First-principles data

Calculations on trigonal La6Co2Ni [P-31m] with DFT (PBEsol) yield a volume of 29.2 Å³/atom.

Calculations on Hf3Mo2C2N3 [R3m] with hybrid DFT (HSE06) yield a volume of 11.4 Å³/atom.